Calculated properties

Formula; Symmetry; Case; Method; Result
ordered Mg0.5Hg0.5Se0.5Te0.5; Cm; -; r2SCAN; bulk modulus 43 GPa
NiTe; R-3m; +2% strain along [1-100], no Poisson relaxation; r2SCAN+D3(BJ); minimum optical phonon frequency ω_min at the Γ point (imaginary modes negative) 78.22 cm⁻¹